DFT results

- Nb₂Ru₃In₂ (R3̄m), 99Ru Mössbauer effect: DFT (r2SCAN) site-averaged isomer shift δIS (rel. to Ru metal) -0.20 mm/s
- Tl4WF7 (C2/m): r2SCAN+U shifted to the HSE06 gap calculated blueshift of the absorption onset from the bandgap 0.58 eV, energy at which direct absorption first reaches 10 per micrometre 3.89 eV, α_dir(589 nm) 0.42 per μm, ideal solar cell efficiency for a 0.5 μm thick absorber with direct absorption only 12.1 %
- Ti₅Re₄Rh (P4/mmm): DFT (r2SCAN) DOS at the Fermi level 0.54 per eV per atom
- Na₂Zn₂TeO₆ (C2/m): DFT (r2SCAN) calculated direct band gap with SOC 2.78 eV
- SnAs2O7 (P21/c): DFT (r2SCAN) slope of Eg versus pressure 62.5 meV/GPa, calculated band gap volume deformation potential -2.30 eV, calculated direct band gap deformation potential ∂Eg,dir/∂ln V -2.30 eV, bulk modulus of elasticity 36.9 GPa
- Sr₂Ir₃Zn₉ (C2/c): DFT (r2SCAN) plasma frequency ωp 2.72 eV, vF,rms 3.31 ×10⁵ m/s, bulk resistivity × electron mean free path 24.4 ×10⁻¹⁶ Ω m², lowest free-carrier plasma energy 2.70 eV, max. plasma freq. 2.75 eV, resistivity–mean free path product along the best axis 23.7 ×10⁻¹⁶ Ω m²
- CuVO₃ (Cm): DFT (r2SCAN) DOS effective mass md* of the conduction band 6.9 mₑ, effective density of states for electrons at T = 300 K 4.5e+20 cm⁻³, energy distance from the lowest conduction band to the next 0.43 eV, hole eff. mass 2.9 mₑ, hole density-of-states effective mass 4.6 mₑ, Nv at 300 K 2.5e+20 cm⁻³
- rhombohedral cesium lead trifluoride: DFT (r2SCAN) calculated direct band gap deformation potential ∂Eg,dir/∂ln V -1.11 eV, bulk modulus of elasticity 32.2 GPa
- YSc3Ir2 (Pmc21): DFT (r2SCAN) Fermi-level DOS projected onto Y 4d orbitals (per eV per Y atom) 0.95, Fermi-level DOS projected onto Sc 3d orbitals (per eV per Sc atom) 1.12, Fermi-level DOS projected onto Ir 5d orbitals (per eV per Ir atom) 0.19
- FrNaHgSe₂ (Cmme): r2SCAN+rVV10 distance to the convex hull 0.0 meV per atom, density 6.04 g/cm3, DFT+SOC formation energy -0.991 eV per atom
- manganese disulfide (Pmn2₁): r2SCAN+rVV10 electron effective mass along a 0.54 mₑ, electron effective mass along b 2.7 mₑ, electron effective mass along c 5.8 mₑ
- Pt₉Al₂Sn (P4/mmm): DFT (r2SCAN) L* (CIELAB colour) 84, color coordinate a* 0.00, yellowness (b*) -1, colour coordinate C* (CIELAB) 1
- Mg6RuGa2 (P-62m): DFT (r2SCAN) L* (CIELAB colour) 86, color coordinate a* 0.00, yellowness (b*) 3, colour coordinate C* (CIELAB) 3
- luzonite-type In₀.₂₅Ga₀.₇₅P: DFT (r2SCAN) occupation n_3p per P atom 3.8, P 3p-band center vs. VBM (occupied states) -2.93 eV
- GdSc₂Se₄ (P2/m): r2SCAN+rVV10 mean atomic volume 24.4 Å³ per atom
- Mn₂Pd₂Au₅ (Cc): DFT (r2SCAN) magnitude of the Mn spin magnetic moment with spin-orbit coupling 4.27 μ_B
- Y₅Pd₄Pt (P4/mmm): DFT (r2SCAN) Fermi-level DOS including spin-orbit effects 0.53 per eV per atom
- CaY3Al2 (Pmma): DFT (r2SCAN) (remark: metallic, and in good metals electrons carry most of the heat) B/G ratio 1.43, longitudinal wave velocity 5.15 km s⁻¹, shear-wave speed cs 3.10 km s⁻¹, average elastic wave velocity vm 3.42 km s⁻¹, Debye temperature TD 340 K, κph,min 0.70 W/mK
- PbPuCl₆ (R3̄): r2SCAN+rVV10 calculated direct gap Eg^dir 0.94 eV, calculated electronic band gap Eg with SOC included 1.00 eV
- Ca₂Ag₃Zn₂ (C2/m): DFT (r2SCAN) real relative permittivity (n² − k²) at 633 nm -12, imaginary dielectric function ε2(633 nm) 10
- BiNiRhO₆ (P4₂nm): r2SCAN+U average electron effective mass 2.10 mₑ
- Pb₄SnS₅ (I4/mmm): r2SCAN+rVV10 mean atomic volume 25.8 Å³ per atom
- Cu3B7O13Br (F-43c): r2SCAN shifted to the HSE06 gap long-wavelength refractive index 1.83, ε_inf 3.36, refractive index n (λ = 589 nm) 1.88, Abbe's number 20, energy at which direct absorption first reaches 1 per micrometre 3.16 eV, calculated blueshift of the absorption onset from the bandgap 0.02 eV
- C₆H₈Br₂O₂S (P1̄): r2SCAN+rVV10 DOS effective mass md* of the conduction band 3.9 mₑ, effective density of states for electrons at T = 300 K 1.9e+20 cm⁻³, energy distance from the lowest conduction band to the next 0.00 eV, hole eff. mass 1.9 mₑ, hole density-of-states effective mass 4.2 mₑ, Nv at 300 K 2.2e+20 cm⁻³